AlInAsSb (R3m, #160), neutral Al monovacancy (V$_\text{Al}$), calculated in a cell of 28 atoms; r2SCAN; mean outward NN displacement Δr around the defect: -0.272 Å; largest atomic shift in the host crystal: 0.295 Å